First-principles data

[the Bethe-Salpeter equation for an X-ray absorption spectrum (on r2SCAN's bands)] HOF (P2₁2₁2₁): cross-section at the first peak of the O K edge by the Bethe-Salpeter equation = 7.198 Mb